Computed values

Mg9AgIn2 (P4/mmm) | r2SCAN | hyperbolic bandwidth 0.00 eV | avg. Im ε_inter for λ from 800 to 2500 nm 57
Sr2IrAu3Sn4 (P-4m2) | r2SCAN | hyperbolic bandwidth 0.00 eV | avg. Im ε_inter for λ from 800 to 2500 nm 31